Calculated properties

Hf4ZrN5 (hafnium zirconium nitride) (space group Immm), (010) face, film thickness 6.8 Å by r²SCAN => mean distance to the nearest neighbour 2.195 Å, distance between the film's outermost nuclei 4.801 Å, shortest distance between two atoms 2.126 Å
Mg2Hg (space group Pnma), (100) surface, 6.1 Å film by LDA => density of states within about 0.2 eV of the Fermi level 0.352 states/eV per atom
TiO2 (space group P42/nmc) by GGA-PBEsol => calculated band gap 2.41 eV [measured: TiO2 (anatase, I41/amd): band gap = 3.2 eV (bulk)]
2H-WTe2, freestanding sheet, N = 3 layers by HSE06@PBE => calculated smallest direct gap 1.385 eV
Cu2CdTiS4 (copper cadmium titanium sulfide) (space group I-42m) by PET-OMat-S (machine-learned potential) => shear modulus (Hill average) 19.18 GPa, Young's modulus (Hill average) 52.85 GPa, elastic constant C11 89.98 GPa, elastic constant C12 65.96 GPa, elastic constant C13 62.92 GPa, elastic constant C33 87.22 GPa
ZnCdAl4Se8 (zinc cadmium aluminum selenide) (space group C2) by PBEsol+D3 => volume 23.6 Å³ per atom
CdInGaO4 (cadmium indium gallium oxide) (space group Imma), neutral indium-site vacancy (V_In), 28-atom supercell, referenced to the pure elements by GGA-PBEsol (remark: doubtful: it includes the strain energy of another functional's geometry) => defect formation energy 8.74 eV
BaCaTiNbO6 (space group P4mm) by r²SCAN (remark: doubtful: it includes the strain energy of another functional's geometry) => energy of mixing from Ba2TiNbO6 and Ca2TiNbO6 in the P4/mmm structure -0.650 meV/atom
ScBi2FeO6 (space group R3) by r²SCAN (remark: not the ground state) => volume 13.2 Å³ per atom
MgZn4SSe4 (space group R3m), zinc-site bismuth (Bi_Zn) (site 2 of 4), substituted fraction x = 1/12 by r2SCAN+D3(BJ) (remark: doubtful: it includes the strain energy of another functional's geometry) => substitution energy 2.51 eV
C2Si (space group P3m1), (11-20) face, film thickness 8.8 Å by GGA-PBEsol => surface energy 2.22 J/m²
MgCd2SeTe2 (space group Cm), (010) surface, 9.0 Å film by HSE06@PBE => calculated smallest direct gap 2.517 eV
intermetallic SrPdPt (space group Imma) by GGA-PBEsol => energy of formation -0.72 eV per atom
chalcopyrite AgAlTe2 by r²SCAN => bulk modulus 47 GPa
ZrMo2WTe8 (zirconium molybdenum tungsten telluride) (space group Pm) by GGA-PBEsol => density of states within about 0.4 eV of the Fermi level 0.511 states/eV per atom
CsKPtCl3Br3 (space group R3m), (11-20) face, film thickness 3.7 Å by r2SCAN+D3(BJ)-ATM => ionization potential 6.83 eV